First-principles data

[PET-MAD-S 1.6 (machine-learned potential)] Ta2IrAl3 (space group P63/mmc), at p = 4 GPa: average volume per atom = 15.0 A^3/atom
[rVV10] C14H10N4S4 (space group C2/m): D(E) averaged from about 0.4 eV below to about 0.4 eV above EF = 0.179 states/eV per atom